DFT results

With HSE, we obtain for a gold substitutional on zinc (AuZn) in zinc-blende ZnSe (F-43m) (net spin 1 μB at charge 0 and 0 μB at charge -1) (remark: such values missed their lab check) an emission width at 0 K (electron capture at charge 0) of 0.14 eV and an emission width at 0 K (hole capture at charge -1) of 0.13 eV.
Calculations on Ta-doped Ru(0001)/bilayer graphene coincidence interface (substituting on the most open Ru site, one solute atom per 0.82 nm², matched at 13:16 surface cells, rotated by 13.9°, graphene strained by -1% and -1%) with r²SCAN+rVV10 (remark: not checked against measurements; an idealized interface, with no sites tried inside the graphene) yield a segregation energy from a substitutional site in bulk Ru (negative if bound) of -0.50 eV.
With HSE, we obtain for Sc on Zr's site next to a vacancy of O in monoclinic ZrO2 (P21/c) (in its lowest form at each charge) (remark: the supercell may bias an open shell's anisotropy; not checked against measurements) a lowest principal value of the elastic dipole (positive if it expands the crystal) (charge 0) of -4.7 eV, a middle principal value of the elastic dipole (positive if it expands the crystal) (charge 0) of -2.8 eV and a highest principal value of the elastic dipole (positive if it expands the crystal) (charge 0) of -0.4 eV.
With ωB97M-V/C-PCM//B3LYP-D4, we obtain for the cleavage of the Si–O bond by H₃PO₄ in water for the Si(OSiH₃)F₂-OSiH₃ cluster model of SiO₂ (no further explicit waters, etchant at 1 mol/L, an alternative to the lowest path found, associative path) (remark: this method missed its lab check) a Gibbs energy barrier at 25 °C (largest rise from the reactants or any minimum reached first) of 62.9 kJ/mol.
With HSE06 ΔSCF on r²SCAN geometries, we obtain for an O atom (neighbours Ga at 1.97 Å (which has 4 O), Zn at 1.97 Å (4 O), Zn at 2.10 Å (4 O), Zn at 2.11 Å (4 O); 3.89 Å from the defect) at an O vacancy (charge 0; the missing O was bonded to 3 Ga; nearest metals Ga at 1.6 Å, Ga at 1.7 Å, Zn at 3.4 Å, Zn at 3.4 Å and Ga at 3.5 Å) in Ga-Zn-O in the amorphous phase (Ga:Zn at. ratio 2:1) (remark: not checked against measurements; a learned potential made the glass; includes a lasting rearrangement of the glass) a core-level O 1s binding-energy shift (relative to its element's mean in the defect-free film) of 0.35 eV.
With HSE, we obtain for the tin–lithium complex (Sn(Si)–Liᵢ) in quartz (silica) (P3₂21) (charge 0, spin 1/2, about C1 symmetry, nucleus: O with 2 Si at 1.61 Å, 3.24 Å from the atom with the most spin) a principal ¹⁷O hyperfine value (smallest in size) of -28.0 MHz, a principal ¹⁷O hyperfine value (middle in size) of -28.1 MHz, a principal ¹⁷O hyperfine value (largest in size) of -38.1 MHz and a core-polarization part of the isotropic ¹⁷O hyperfine coupling of 2.04 MHz.
With r²SCAN+rVV10, we obtain for the band of the antisymmetric Si-N stretch of NH bonded to two Si (mixed with the bend of NH bonded to two Si; Si-F stretch of F bonded to Si; 9 modes per cell) on β-Si3N4(0001) with 6.0 F and 6.0 NH per nm² (1.5 nm² cell) a mean length of the stretching bonds of 1.695 Å, a Cartesian force constant between the bond's two atoms (along the bond) of 22.3 eV/Å² and a share of the named motion in the band of 74 %.
With r²SCAN, we obtain for the Σ67 (972)[-111] symmetric tilt grain boundary in bcc Mo (remark: not checked against measurements) a work of separation to the crystal's plain, relaxed faces of 4.40 J/m² and a work of cleaving the perfect crystal on the boundary's planes of 6.42 J/m².